Simulation summary

- Si₄O₅N₂-covered Si(001), regular Si-Si bond with added F (charge 0; spin moment 1 μB; 0.9 Å into the Si from the interface; nearest its centre are F at 0.5 Å, Si at 1.9 Å and Si at 2.2 Å) in a stack: PBEsol on HSE06 geometries (remark: atoms' shifts narrowly missed their lab check; one small model of the interface; a bond of the stack has broken) Si 2p ΔBE due to the defect (initial state, single atom, r = 1.9 Å from the defect centre) 0.37 eV, Si 2p ΔBE due to the defect (initial state, single atom, r = 2.2 Å from the defect centre) -0.29 eV, O 1s ΔBE due to the defect (initial state, single atom, r = 2.4 Å from the defect centre) -0.16 eV, Si 2p ΔBE due to the defect (initial state, single atom, r = 2.9 Å from the defect centre) -0.03 eV, O 1s ΔBE due to the defect (initial state, single atom, r = 2.9 Å from the defect centre) 0.01 eV, Si 2p ΔBE due to the defect (initial state, single atom, r = 3.1 Å from the defect centre) -0.05 eV
- SiO₂-covered Si(110), interstitial H (charge -1; 2.6 Å into the Si from the interface; nearest its centre are H at 0.0 Å, Si at 1.7 Å and Si at 2.4 Å) in a stack: PBEsol on HSE06 geometries (remark: atoms' shifts narrowly missed their lab check; one small model of the interface) Si 2p ΔBE due to the defect (initial state, single atom, r = 2.8 Å from the defect centre) -0.34 eV, Si 2p ΔBE due to the defect (initial state, single atom, r = 2.9 Å from the defect centre) -0.32 eV, Si 2p ΔBE due to the defect (initial state, single atom, r = 3.0 Å from the defect centre) -0.33 eV, O 1s ΔBE due to the defect (initial state, single atom, r = 3.4 Å from the defect centre) -0.93 eV, O 1s ΔBE due to the defect (initial state, single atom, r = 3.9 Å from the defect centre) -0.41 eV, O 1s ΔBE due to the defect (initial state, single atom, r = 4.0 Å from the defect centre) -0.40 eV
- SiO2 on the polar faces of 4H-SiC, O vacancy with added F (charge -1; 0.8 Å into the amorphous SiO2 from the interface at the Si face (0001) of 4H-SiC; nearest its centre are F at 1.0 Å, Si at 1.6 Å and Si at 1.9 Å) in a stack: PBEsol on HSE06 geometries (remark: atoms' shifts narrowly missed their lab check; one small model of the interface; the passivant doesn't stay bonded at the defect) Si 2p ΔBE due to the defect (initial state, single atom, r = 1.6 Å from the defect centre) -0.49 eV, Si 2p ΔBE due to the defect (initial state, single atom, r = 1.9 Å from the defect centre) -0.45 eV, O 1s ΔBE due to the defect (initial state, single atom, r = 2.3 Å from the defect centre) -0.58 eV, C 1s ΔBE due to the defect (initial state, single atom, r = 2.4 Å from the defect centre) -0.73 eV, Si 2p ΔBE due to the defect (initial state, single atom, r = 2.5 Å from the defect centre) -0.43 eV, C 1s ΔBE due to the defect (initial state, single atom, r = 2.7 Å from the defect centre) -0.36 eV